Computed values

r²SCAN run on Mo2PdNiSi2 in F-43m finished: density = 7.333 g/cm3, average nearest-neighbor distance = 2.393 Å, cell parameter a = 11.44 Å, average distance from the Pd site to its 8 nearest neighbors = 2.553 Å